Computed values

Q: What does DFT-r2SCAN give for a (103) slab of Co3Al2Si (space group P4/mmm) (top layer Co3Al2Si, then Co3Al2Si)?
A: The mean tensile surface stress (τ11 + τ22)/2 is 2.9 N/m.

Q: What does DFT-r2SCAN give for a (001) slab of orthorhombic palladium monosilicide (top layer Si, then Pd)?
A: The mean tensile surface stress (τ11 + τ22)/2 is -0.5 N/m.

Q: What does r²SCAN+U give for a (101) slab of In2TiO3 (space group Pnma) (top layer In, then In and O)?
A: The mean tensile surface stress (τ11 + τ22)/2 is 0.3 N/m.

Task: estimate the DFT-r2SCAN result for a (001) slab of Y4Mg3Ru2 (space group P2/m) (top layer Mg, then Y).
Answer: mean tensile surface stress (τ11 + τ22)/2 1.5 N/m